First-principles data

PET-MAD-S 1.6 (machine-learned potential) gives Pt₂ZnB (Imma, No. 74) a θ_D from the mean sound velocity of 180.5 K.

WC predicts that half-Heusler ZrRuTe has a calculated band gap E_g of 0.87 eV.

PBEsol gives Y₃InN (Pm3̄m, No. 221) ((001) in-plane biaxial strain of +2.25%) an electrical resistivity at 300 K of 25.6 uOhm cm.

HSE06+D3(BJ) predicts that copper metasilicate (Pmma, No. 51) (ε_biax = +1% in the (001) plane, all other strains zero) (remark: not the ground state) has a magnetic moment per atom of 0.20 μ_B/atom.

PBEsol gives CaRhO₆Cl (P312, No. 149) a ΔE_f of -0.79 eV atom⁻¹.

MACE-MPA-0 (machine-learned potential) predicts that Mg2Hg3S4Te (R3m) has a ΔE_f of -0.52 eV atom⁻¹.

vdW-DF predicts that aluminum niobate (P2/c, No. 13) has a calculated band gap E_g of 3.24 eV.

HSE06 predicts that VW₂C₂N (Amm2, No. 38) (in the NbW₂C₂N lattice) has a calculated band gap E_g of 0.00 eV.

BEEF-vdW predicts that In5P4Sb (I-4m2) (-3% biaxial strain in the (001) plane) has a volume of 27.8 A^3/atom.

r2SCAN+D3(BJ) predicts that PbZnBr2I2 (C2/m) has an average electron effective mass of 0.72 m_e.

BLYP predicts that CoCu₇ (Fm3̄m, No. 225) (remark: not the ground state) has a magnetic moment per atom of 0.12 μ_B/atom.

rVV10 predicts that Sn₆SiS₆O₂ (Imm2, No. 44) has an ω_max(Γ) of the simulation cell of 825.8 cm-1.

HSE06 gives cuprous chromite (Cmcm, No. 63) (+3% strain applied along the [100] axis) a magnetic moment per atom of 0.00 μ_B/atom.

r2SCAN+D4 gives Ba₂HgO₂Br₂ (C2/m, No. 12) (-1.2% strain applied along the [001] axis) a volume of 26.1 A^3/atom.

r2SCAN gives BaPbBO₃Br (P3, No. 143) ((0001) in-plane biaxial strain of +2.4%) (remark: without LO-TO splitting) a maximum zone-center phonon frequency (no LO-TO splitting) of 1194 cm-1.

r2SCAN predicts that Zr₂Si₂SeS (P4mm, No. 99) has a θ_D from the mean sound velocity of 463.1 K.

r2SCAN gives TaNbPd4 (C2/m) a mean Nb–neighbor distance (12 nearest neighbors) of 2.802 Å.

r2SCAN gives Rb2SeCl4IBr (I4mm) (+1.2% biaxial strain in the (110) plane) a volume of 32.4 A^3/atom.

r2SCAN gives Ti2VAlC2 (P3m1) a ΔE_f of -0.83 eV atom⁻¹.

r2SCAN+rVV10 gives Ba₂ICl₃ (Cm, No. 8) (remark: without LO-TO splitting) a maximum zone-center phonon frequency (no LO-TO splitting) of 199 cm-1.

PBEsol predicts that BaMg₄La (F4̄3m, No. 216) has an electrical resistivity at 300 K of 68.0 uOhm cm.

evGW@r2SCAN predicts that lithium strontium orthosilicate (I4̄2m, No. 121) has a calculated band gap E_g of 8.48 eV.

PBEsol gives hcp ruthenium (-1.5% strain applied along the [0001] axis) a near-Fermi-level density of states (DOS, window half-width ≈ 0.2 eV) of 0.768 states/eV per atom, an avg. Fermi velocity v_F of 6.703 10⁵ m/s and a σ_uniaxial (tensile > 0) of -9.209 GPa.

PBEsol predicts that SrLaAgSeTe₂ (Cmcm, No. 63) has an average electron effective mass of 0.79 m_e.